Computed values

gas-phase reaction Y(vinyl)Cl2 → YCl2 + vinyl by a collision-limit estimate on PBE0-D3(BJ) (remark: not checked against measurements) → upper limit of log10 k∞ (k∞ in s⁻¹) at 200 °C -18.0, upper limit of log10 k∞ (k∞ in s⁻¹) at 300 °C -11.6, upper limit of log10 k∞ (k∞ in s⁻¹) at 400 °C -7.2
uncovered (0001) face of ruthenium, surface Ru atom (bonded to 9 Ru, and to Cl and Hf of the adsorbate; level with the adsorbate-free surface's top heavy atom) beside reacted HfCp2Cl2 (split into C10H10ClHf (on Ru) and Cl (on Ru)), coverage 0.99 × 10¹⁴ cm⁻² by r²SCAN+rVV10 (remark: other products may be lower) → minimum Ru–Ru bond length 2.60 Å, longest Ru–Ru bond length 2.75 Å, interatomic distance of the Ru-Cl bond (substrate to adsorbate) 2.46 Å, interatomic distance of the Ru-Hf bond (substrate to adsorbate) 3.25 Å
reaction (Cp)* → cyclo[CCHCHCHCH]* + H* on Si-terminated C54-TiSi2(111) by harmonic transition-state theory on optB88-vdW//rev-vdW-DF2 (remark: the same calculation in rev-vdW-DF2 missed its lab check on barriers; the surface itself rearranges) → log10 k$_{fwd}$ (s⁻¹) at 200 °C 2.5, log10 k$_{fwd}$ (s⁻¹) at 300 °C 4.5, log10 k$_{fwd}$ (s⁻¹) at 400 °C 5.9, log10 of the reverse rate constant in s⁻¹ at 300 °C, per site at unit coverages 5.9
gaseous Si(SiMe3)F2, name: difluoro(trimethylsilyl)silicon by binary-encounter-Bethe (BEB) theory on Hartree-Fock orbitals with an ωB97M-V threshold (remark: not checked against measurements) → maximum total electron-impact ionization cross section 15.9 Å², electron energy E$_{max}$ at peak ionization cross section 78 eV